Calculated properties

r2SCAN meta-GGA run on NaAlH4 (space group I41/a), (001) surface finished: ionization energy = 6.78 eV
HSE06 hybrid DFT run on Na3BP2 (space group P21/c, No. 14) finished: calculated VBM–CBM gap = 2.66 eV
r2SCAN meta-GGA run on Sr2PtH6 (space group Cmce, No. 64) finished: reaction energy for H2 evolution = 1.09 eV per molecule, mass loss as H2 in the first decomposition step = 0.89 %
r2SCAN meta-GGA run on Pt2Si3 (space group P63/mmc), (0001) surface finished: work function = 4.34 eV